DFT results

ordered Mg0.5Zn0.5Se (Pmc2_1, no. 26) (at T = 300 K) was studied in r2SCAN+rVV10, where its median free path (heat carriers) equals 100 nm, its median speed (heat carriers) equals 2.0 km/s and its median lifetime (heat carriers) equals 48 ps.

Within r2SCAN+U, NiMnF6 (R-3) (at 600 K) is found to have a median free path (heat carriers) of 13 nm, a median speed (heat carriers) of 3.3 km/s and a median lifetime (heat carriers) of 3.7 ps.

GaSi23 (Pm-3n) (at 600 K) was studied in DFT (r2SCAN), where its median free path (heat carriers) equals 14 nm, its median speed (heat carriers) equals 4.1 km/s and its median lifetime (heat carriers) equals 3.4 ps.

Within DFT (r2SCAN), Cu2CdSiSeS3 (Cm, no. 8) (at T = 300 K) is found to have a median free path (heat carriers) of 130 nm, a median speed (heat carriers) of 2.4 km/s and a median lifetime (heat carriers) of 49 ps.

Within DFT (r2SCAN), Sr2Bi2O2Se3 (C2/m, no. 12) (at T = 600 K) is found to have a median free path (heat carriers) of 4.0 nm, a median speed (heat carriers) of 1.6 km/s and a median lifetime (heat carriers) of 2.6 ps.

Er(SeO3)F (P2_1/c, no. 14) (at T = 600 K) was studied in DFT (r2SCAN), where its median free path (heat carriers) equals 10 nm, its median speed (heat carriers) equals 2.3 km/s and its median lifetime (heat carriers) equals 3.6 ps.

the iridium tungsten oxide IrWO6 (P2_1/c, no. 14) (at T = 600 K) was studied in DFT (r2SCAN), where its median free path (heat carriers) equals 7.5 nm, its median speed (heat carriers) equals 4.2 km/s and its median lifetime (heat carriers) equals 1.6 ps.

CrB-type YSi (at T = 300 K) was studied in DFT (r2SCAN), where its median free path (heat carriers) equals 98 nm, its median speed (heat carriers) equals 3.5 km/s and its median lifetime (heat carriers) equals 26 ps.

EuFeTeO6 (P-31c, no. 163) (at T = 600 K) was studied in r2SCAN+U, where its median free path (heat carriers) equals 9.8 nm, its median speed (heat carriers) equals 2.8 km/s and its median lifetime (heat carriers) equals 3.4 ps.

the bismuth scandium oxide BiScO3 (R-3, no. 148) (at T = 300 K) was studied in DFT (r2SCAN), where its median free path (heat carriers) equals 16 nm, its median speed (heat carriers) equals 2.4 km/s and its median lifetime (heat carriers) equals 6.4 ps.

Within r2SCAN+rVV10, the zinc chromium telluride ZnCr2Te4 (Fd-3m, no. 227) (at T = 300 K) is found to have a median free path (heat carriers) of 140 nm, a median speed (heat carriers) of 2.0 km/s and a median lifetime (heat carriers) of 58 ps.

the cerium silver germanide CeAgGe (P6_3mc, no. 186) (at T = 300 K) was studied in DFT (r2SCAN), where its median free path (heat carriers) equals 33 nm, its median speed (heat carriers) equals 2.2 km/s and its median lifetime (heat carriers) equals 13 ps.

the strontium zinc oxide SrZn2O3 (Immm, no. 71) (at T = 300 K) was studied in DFT (r2SCAN), where its median free path (heat carriers) equals 15 nm, its median speed (heat carriers) equals 3.1 km/s and its median lifetime (heat carriers) equals 4.9 ps.

spinel CoRh2O4 (at T = 600 K) was studied in r2SCAN+U, where its median free path (heat carriers) equals 75 nm, its median speed (heat carriers) equals 3.2 km/s and its median lifetime (heat carriers) equals 18 ps.

Within DFT (r2SCAN), the aluminum boride AlB2 (P6/mmm, no. 191) (at T = 300 K) is found to have a median free path (heat carriers) of 13 nm, a median speed (heat carriers) of 8.1 km/s and a median lifetime (heat carriers) of 1.8 ps.

TiP2S8 (P-4n2, no. 118) (at T = 300 K) was studied in r2SCAN+rVV10, where its median free path (heat carriers) equals 31 nm, its median speed (heat carriers) equals 1.8 km/s and its median lifetime (heat carriers) equals 14 ps.

Within DFT (r2SCAN), the lanthanum tantalum oxide La3TaO7 (P-1, no. 2) (at T = 300 K) is found to have a median free path (heat carriers) of 28 nm, a median speed (heat carriers) of 2.7 km/s and a median lifetime (heat carriers) of 10 ps.

Within DFT (r2SCAN), defect chalcopyrite ZnGa2Se4 (I-4) (at 300 K) is found to have a median free path (heat carriers) of 110 nm, a median speed (heat carriers) of 2.2 km/s and a median lifetime (heat carriers) of 48 ps.

Within DFT (r2SCAN), cassiterite (SnO2) (at T = 600 K) is found to have a median free path (heat carriers) of 31 nm, a median speed (heat carriers) of 3.7 km/s and a median lifetime (heat carriers) of 7.9 ps.

Within DFT (r2SCAN), the sodium neptunium oxide Na4NpO5 (I4/m, no. 87) (at T = 600 K) is found to have a median free path (heat carriers) of 16 nm, a median speed (heat carriers) of 2.8 km/s and a median lifetime (heat carriers) of 5.0 ps.

AgInGeTe4 (I-4, no. 82) (at T = 600 K) was studied in r2SCAN+rVV10, where its median free path (heat carriers) equals 26 nm, its median speed (heat carriers) equals 1.5 km/s and its median lifetime (heat carriers) equals 16 ps.

Within DFT (r2SCAN), the strontium gallium oxide Sr5Ga6O14 (P2_1/c, no. 14) (at T = 300 K) is found to have a median free path (heat carriers) of 10 nm, a median speed (heat carriers) of 2.3 km/s and a median lifetime (heat carriers) of 4.6 ps.

Rb2LiAsO4 (Cmc2_1, no. 36) (at T = 300 K) was studied in DFT (r2SCAN), where its median free path (heat carriers) equals 5.2 nm, its median speed (heat carriers) equals 1.8 km/s and its median lifetime (heat carriers) equals 2.7 ps.

GdMnGe2O7 (Cmme) (at 600 K) was studied in r2SCAN+U, where its median free path (heat carriers) equals 20 nm, its median speed (heat carriers) equals 2.9 km/s and its median lifetime (heat carriers) equals 5.8 ps.

the zinc vanadium nitride Zn2VN3 (Cmc2_1, no. 36) (at T = 300 K) was studied in DFT (r2SCAN), where its median free path (heat carriers) equals 290 nm, its median speed (heat carriers) equals 3.3 km/s and its median lifetime (heat carriers) equals 68 ps.

MgNiGeO4 (Imma, no. 74) (at T = 600 K) was studied in r2SCAN+U, where its median free path (heat carriers) equals 55 nm, its median speed (heat carriers) equals 4.2 km/s and its median lifetime (heat carriers) equals 12 ps.

OsSbSe (P21/c) (at 300 K) was studied in DFT (r2SCAN), where its median free path (heat carriers) equals 85 nm, its median speed (heat carriers) equals 2.7 km/s and its median lifetime (heat carriers) equals 31 ps.

Within r2SCAN+U, Fe2V(PO4)3 (C2/c, no. 15) (at T = 300 K) is found to have a median free path (heat carriers) of 4.6 nm, a median speed (heat carriers) of 2.8 km/s and a median lifetime (heat carriers) of 1.8 ps.

Within DFT (r2SCAN), takedaite (Ca3(BO3)2) (at T = 300 K) is found to have a median free path (heat carriers) of 1.7 nm, a median speed (heat carriers) of 2.7 km/s and a median lifetime (heat carriers) of 0.76 ps.

LiFeSe4O10 (Pnc2, no. 30) (at T = 300 K) was studied in r2SCAN+U, where its median free path (heat carriers) equals 17 nm, its median speed (heat carriers) equals 2.3 km/s and its median lifetime (heat carriers) equals 7.1 ps.

cubic KYb3F10 (at T = 600 K) was studied in DFT (r2SCAN), where its median free path (heat carriers) equals 12 nm, its median speed (heat carriers) equals 2.4 km/s and its median lifetime (heat carriers) equals 4.2 ps.

Fe(SO4)F (C2/c) (at 300 K) was studied in r2SCAN+U, where its median free path (heat carriers) equals 22 nm, its median speed (heat carriers) equals 3.2 km/s and its median lifetime (heat carriers) equals 5.4 ps.